First-principles data

At the a collision-limit estimate on r2SCAN-D4//PBE0-D3(BJ) level, the gas-phase reaction PbMe4 → PbMe3 + Me (remark: not checked against measurements) shows a log10 k∞ (s⁻¹), upper bound, 200 °C of -4.2, a log10 k∞ (s⁻¹), upper bound, 300 °C of -0.2 and a log10 k∞ (s⁻¹), upper bound, 400 °C of 2.6. At the HSE06 on r2SCAN geometries level, an In atom (bonded to 6 O; 3.24 Å from the defect) at an O vacancy (charge +2; the missing O was bonded to 3 In; nearest metals In at 2.3 Å, In at 2.5 Å, In at 2.7 Å, In at 3.2 Å and Ga at 3.5 Å) in a-InGaZnO4 (cooling rate 270 K/ps) (remark: such values missed their lab check, which had only other elements; a learned potential made the glass) shows a C_Q (e²qQ/h) of ¹¹⁵In of 181 MHz. According to PBEsol on r2SCAN geometries, the recoil ejection of SiF2 from the surface of α-quartz SiO2(0001) with 9.7 geminal silanols per nm², then modified (OH replaced by F: 6.3 per nm²) (outward momentum normal to the surface imparted to the entire SiF2 moiety, attached via 2 Si–O bonds with its Si lying 1.28 Å beneath the topmost atom, 1.44 nm² simulation cell, 0 K) (remark: not checked against measurements) has a rigid separation energy of neutral SiF2 from the surface (no atoms relaxed) of 10.43 eV. At the RPBE//rev-vdW-DF2 level, vanadium trialuminide (213) (space group I4/mmm, No. 139) (outer planes as cut: Al/Al/Al/V at depths of 0.0/0.4/0.7/1.1 Å, axes: 3.8 × 3.8 × 8.3 Å) (remark: not checked against measurements) shows an electron work function of 4.34 eV. According to optB88-vdW//r2SCAN+rVV10, the reaction O-H* + HfCpCl3 → O-Hf(C5H5)Cl2* + HCl (HfCpCl3 = trichloro(cyclopentadienyl)hafnium) on β-Si3N4(0001) with 6.0 OH and 6.0 NH per nm² (1.50 nm² cell) (remark: r2SCAN+rVV10 missed its lab check on barriers; includes a surface proton's move; the slab has a lower form) has an activation barrier from the adsorbed state of 1.06 eV. According to r2SCAN, N_i in 4H-carborundum (4H polytype, neutral, 1 unpaired electron) has a smallest eigenvalue of the on-site force-constant matrix of N of 5.3 eV/Å², a N self-force constant in the principal direction of intermediate stiffness of 45.5 eV/Å² and a largest eigenvalue of the on-site force-constant matrix of N of 51.7 eV/Å². At the HSE06 level, H_i-O_i in monoclinic hafnium(IV) oxide (charge 0, spin 1/2, about C1 symmetry, nucleus: H with 1 O at 0.97 Å and 1 Hf at 2.52 Å, part of the defect, 2.28 Å from the atom with the most spin) (remark: this charge is never the stable one) shows a ¹H Fermi contact coupling of -18.4 MHz, a ¹H anisotropic hyperfine constant b (A∥ = a + 2b) of 13.9 MHz, a spin density integrated over the atom's Voronoi cell of 0.002 electrons, a Ns↑ − Ns↓ in the atom's PAW sphere of -0.004 electrons and a p-projected spin magnetization within the atom's PAW sphere of 0.002 electrons. At the optB88-vdW//rev-vdW-DF2 level, the dissociation step *RhH(PF3)3 → *RhH(PF3)2 + *PF3 on the (111) facet of Rh (remark: the same calculation in rev-vdW-DF2 missed its lab check; no saddle was found on the path) shows a maximum energy along the proposed reaction path, relative to the adsorbed reactant of 0.04 eV.